Computed values

formula; space group; system; observed; method; remark; result
B2 PbS; -; at a pressure of 1.5 GPa; -; PBEsol; -; mean magnitude of the group velocity on the Fermi surface 5.370 10⁵ m/s
A15 Cr3Rh; -; -; band gap 0 eV (A15, a metal, no gap); HSE06; -; computed band gap E_g 0.00 eV
Sr2Cd3GaSn4; P-4m2, No. 115; -; -; PBEsol; -; formation energy per atom -0.34 eV per atom
Ti2Ni3Rh3; R-3m, No. 166; -; -; PET-OMat-S (machine-learned potential); -; formation energy per atom -0.54 eV per atom
MnFe3B4; C2/m; -; -; HISS; -; "electronic DOS in a window of about ±0.4 eV centered on the Fermi energy 0.220 states/eV per atom; spin polarization near the Fermi level -10.13 %; largest local spin magnetic moment μ_spin 3.176 μ_B"
PtPd2Tl; P4/mmm, No. 123; -; -; PBEsol; -; average volume per atom 16.2 Å3/atom
MgZn4S3Te2; R3m, No. 160; -; -; r²SCAN; -; formation energy per atom -0.80 eV per atom
Sr2Cu3GaSn4; P-4m2; -; -; PBEsol; doubtful; electronic DOS in a window of about ±0.2 eV centered on the Fermi energy 0.361 states/eV per atom
Ta6AlGa; P-4m2, No. 115; -; -; r²SCAN; -; average volume per atom 17.3 Å3/atom
CeAu6Si2; P4/mmm; -; -; PBEsol+SOC; -; "largest local spin magnetic moment μ_spin 0.551 μ_B; magnitude of the largest atomic orbital magnetic moment 0.512 μ_B"
TaPt2S4Te2; C2/m, No. 12; +4.5% (001) biaxial strain, out-of-plane dimension fixed; -; BEEF-vdW; -; electronic DOS in a window of about ±0.2 eV centered on the Fermi energy 0.550 states/eV per atom
Ti2CoIrGe2; Pmc2_1, No. 26; -; -; LDA; -; electronic DOS in a window of about ±0.4 eV centered on the Fermi energy 0.738 states/eV per atom
Mn5Cu; Cmmm, No. 65; -; -; r²SCAN; -; average volume per atom 14.0 Å3/atom
C12H36Cl12O6S6Tc3; P-1, No. 2; -; -; HSE06; -; computed band gap E_g 3.13 eV
wolframite-type InVO4; P2/c, No. 13; biaxial ε_∥ = +2%, (100) plane; -; r²SCAN; -; "distance from indium to the furthest atom in its first coordination sphere 2.306 angstrom; ε_⊥ (normal to the (100) plane) -1.904 %"
PbMgS2; Pmmn; on the lattice of BaMgS2; -; r²SCAN; -; "average nearest-neighbor distance ⟨d_NN⟩ 2.618 angstrom; avg. NN distance at the Pb site (7 neighbors) 3.252 angstrom"